Crystal; Symmetry; System; Theory; Remark; Isotropic ¹⁹⁵Pt hyperfine coupling a [MHz]
diamond cubic elemental silicon; Fd-3m, #227; Pt at a substitutional site adjacent to S at a substitutional site (PtSi–SSi), charge 0, spin 1, about C3v symmetry, nucleus: Pt with 3 Si at 2.32 to 2.33 Å and 1 S at 2.42 Å, part of the defect and with the most spin; DD-PBE0 on HSE06 geometries; "transition-metal guests' couplings missed their lab check; the ground state is unsure; sensitive to the k-mesh; much of the isotropic part may be the PAW potential's error; rough, as it's sensitive to the k-mesh; the orbital term is left out, and may be large"; -222